DFT results

Calculations on wurtzite GaN alloyed with Sc at 16.7% of cation sites, where Sc-containing and Sc-free basal cation planes alternate (σ = 0, Ga40Sc8N48 supercell, monodomain) with r²SCAN (remark: not checked against measurements) yield a C11 of 318 GPa, a C12 of 132 GPa, a C13 of 110 GPa, a C33 of 320 GPa and a C44 of 82 GPa.

With optB88-vdW//rev-vdW-DF2, we obtain for CH2 adsorbed on Si-terminated ZrSi2(021) (axes c < a < b) (remark: the same calculation in rev-vdW-DF2 missed its lab check) a formation energy w.r.t. CH4(g) + H2(g) of 0.49 eV.

Calculations on a C atom (in C2H6N; bonded to 3 H and N; one of 2 alike) of the adsorbed product of the step HfCp(NMe2)3 → Hf(C5H5)(NMe2)2* + NMe2* on clean m-HfO2(-111) (adsorbed at a surface density of 0.76 × 10¹⁴ per cm²) with HSE06 ΔSCF on r²SCAN+rVV10 geometries (remark: its lab check passed, but had no case like this; the product may have lower forms) yield a binding energy Eb of the carbon 1s level with respect to the vacuum level of the surface without adsorbates (calibrated to one measured line) of 289.95 eV.

With r²SCAN, we obtain for a C–C defect pair (CN–CN) in sinoite (Si2N2O) (charge +2, C1 symmetry, local vibrational mode: the highest of 2, shared by the defect's C and C) (remark: its lab check passed, but had no case like this; the structure may be metastable in r2SCAN; may lie within the host's longitudinal optical band) a harmonic isotopic shift Δν of the doubly labelled ¹³C₂ defect relative to the ¹²C₂ defect of -45.4 1/cm and a change in harmonic wavenumber when one silicon-28 atom 1.75 Å from the defect's carbon is replaced by silicon-30 of -1.4 1/cm.

Calculations on an O atom (bonded to H and C; donating an H bond to O) of intact adsorbed acetic acid on clean amorphous InGaZnO4 surface (adsorbed at a surface density of 0.86 × 10¹⁴ per cm²) with r²SCAN on r²SCAN+rVV10 geometries (remark: one small patch, and a learned potential made the glass; at best metastable, as a reacted form is lower) yield a ground-state QTAIM charge of O of -1.24 e, an O Bader charge (core-hole state, incl. hole charge) of -0.71 e and a screening electrons gained by the adsorbate with the core hole (Bader count, which overstates charge transfer) of 0.19.

With rev-vdW-DF2, we obtain for 5-atom silver nucleus on α-cristobalite SiO2(101) bearing 4.9 single (non-geminal) silanols per nm² (lowest-energy structure found, unreacted with the surface) (remark: the same calculation in r2SCAN+rVV10 missed its lab check) a binding energy per atom relative to isolated adatoms (positive = bound) of 1.23 eV, an E/atom above the bulk metal of 1.31 eV, an energy released per atom on forming the adsorbed cluster from free gas-phase atoms (positive if exothermic) of 1.46 eV and a binding energy relative to separate adsorbed clusters of 3 and 2 atoms (positive if bound) of 1.25 eV.

With r²SCAN+rVV10, we obtain for the reaction H* + H* → H2(g) (recombinative desorption) at two neighbouring top atoms (C-H and C-H) on H-covered diamond(111) (in-plane supercell area of 0.88 nm²) a zero-point correction to the activation barrier of -0.33 eV and a zero-point correction to the reaction energy (to the separated products) of -0.41 eV.

Calculations on AlH3Cl* → AlH2Cl* + H* on Al/Sc-terminated Al3Sc(111) with harmonic transition-state theory on optB88-vdW//rev-vdW-DF2 (remark: the same calculation in rev-vdW-DF2 missed its lab check on barriers; the saddle has no imaginary mode on a rigid slab; the saddle is mainly another motion than the bond's breaking) yield a log10(kf/s⁻¹) at 200 °C of 11.2, a log10(kf/s⁻¹) at 300 °C of 11.3, a log10(kf/s⁻¹) at 400 °C of 11.3 and a log10 kb (s⁻¹ per site, unit coverages) at 300 °C of 8.2.